First-principles data

According to r²SCAN+rVV10, Cl_1 on Cu(111) (remark: not checked against measurements) has an atomic adsorption energy with respect to the isolated atom (negative means binding) of -3.520 eV. According to r²SCAN+rVV10, an isolated Mo adatom on W(110) whose top layer contains In at a fraction of 1/4 (remark: this method missed its lab check on metal adatoms; the added element's arrangement is assumed) has an atomic adsorption energy with respect to the isolated atom (negative means binding) of -4.793 eV. At the r²SCAN+rVV10 level, an isolated Cu adatom on Ru(0001) whose top layer contains Co at a fraction of 1/4 (remark: this method missed its lab check on metal adatoms; the added element's arrangement is assumed) shows an atomic adsorption energy with respect to the isolated atom (negative means binding) of -3.570 eV. At the GGA-PBEsol level, a single Ru adatom on Ta(110) with Ni in a quarter of its top layer (remark: the same calculation in r2SCAN+rVV10 missed its lab check on metal adatoms; the added element's arrangement is assumed) shows an atomic adsorption energy with respect to the isolated atom (negative means binding) of -7.482 eV.